CHF3 adsorbed on the bare (111) facet of Pd, coverage 0.95 per nm², intact by r²SCAN+rVV10 (remark: this method missed its lab check) => E_ads (negative for stable adsorption) -0.32 eV